1. As2SeS2 (No. 62): r2SCAN+rVV10 modulus of rigidity (G) 9 GPa, Young's modulus 22 GPa
2. CaLaNd2Te4 (No. 123): DFT-r2SCAN modulus of rigidity (G) 28 GPa, Young's modulus 71 GPa
3. Cs2InSb2 (No. 63): r2SCAN+rVV10 modulus of rigidity (G) 9 GPa, Young's modulus 21 GPa
4. Sc8O5N (P4/mmm): DFT-PBEsol modulus of rigidity (G) 96 GPa, Young's modulus 240 GPa